{"formula": "SiC", "sg": "F-43m, No. 216", "case": "Ge_Si at the C core of the 90° Shockley partial dislocation, Burgers vector 1/6⟨112⟩, line along ⟨110⟩, glide plane (111), core structure: glide set, with the double-period reconstruction, one defect per 12.3 Å of line", "xc": "r2SCAN", "dNN(Ge) at the dislocation core, q = 0 [Å]": 1.96, "q_Löwdin(Ge) at the dislocation core, defect charge q = 0 [e]": 0.87, "distance r from the core center, most stable site, charge state 0 [Å]": 3.6, "excess Voronoi volume of its most stable site in the clean dislocation core, for charge state 0 [%]": 6.6}